Computed values

Crystal  System  Theory  Remark  Barrier height from the adsorbed reactant to the transition state [eV]  Transition-state energy referenced to the vapor-phase reactant [eV]
reaction Hdmap* → dmap* + H* on Ni(111)  Hdmap: 1-dimethylamino-2-propanol, dmap: 1-dimethylamino-2-propoxide  optB88-vdW//rev-vdW-DF2  the same calculation in rev-vdW-DF2 missed its lab check  0.70  -0.55
reaction Ru(tmm)(CO)3* → Ru(CO)3* + tmm* on Ru(0001) precovered with 3.1 tmm per nm²  1.59 nm² cell, tmm: trimethylenemethane  r2SCAN+rVV10//rev-vdW-DF2  the same calculation in rev-vdW-DF2 missed its lab check on clean surfaces' barriers; only an estimate, as no saddle converged  1.72  1.15